WNb3CN3(11-20) surface [P3m1, No. 156] (4.4 Å thick) was studied in HSE06 hybrid DFT, where its mean density of states in a window of roughly ±0.2 eV centred on EF equals 0.501 states/eV per atom.